* triclinic C₂₆H₂₆Cd₂N₄O₁₀ (P1̄): r2SCAN+rVV10 elastic constant C45 3.1 GPa, elastic constant C46 0.2 GPa, elastic constant C56 -2.1 GPa
* rhombohedral NiCr₃O₆ (R3): r2SCAN+U elastic constant C11 349 GPa, elastic constant C12 183 GPa, elastic constant C13 159 GPa, elastic constant C33 344 GPa, elastic constant C44 120 GPa, elastic constant C14 -18.1 GPa
* La4CoIn12 (Im-3m): r2SCAN meta-GGA elastic constant C11 109 GPa, elastic constant C12 34.3 GPa, elastic constant C44 39.0 GPa
* LaZrCo (P4/nmm): r2SCAN meta-GGA elastic constant C11 120 GPa, elastic constant C12 66.7 GPa, elastic constant C13 61.6 GPa, elastic constant C33 124 GPa, elastic constant C44 20.6 GPa, elastic constant C66 43.7 GPa
* LaY3As4 (Cmmm): r2SCAN+rVV10 elastic constant C44 40.6 GPa, elastic constant C55 80.6 GPa, elastic constant C66 41.0 GPa
* monoclinic Zr₄MnNiP₂ (Pm): r2SCAN meta-GGA elastic constant C46 9.3 GPa
* Ca2PtZn (P21/m): r2SCAN meta-GGA elastic constant C44 24.2 GPa, elastic constant C55 21.5 GPa, elastic constant C66 25.7 GPa, elastic constant C15 1.1 GPa, elastic constant C25 0.0 GPa, elastic constant C35 -7.5 GPa
* TlNbB2O6 (Pna21): r2SCAN meta-GGA elastic constant C11 77.5 GPa, elastic constant C12 0.8 GPa, elastic constant C13 23.2 GPa, elastic constant C22 103 GPa, elastic constant C23 23.0 GPa, elastic constant C33 69.6 GPa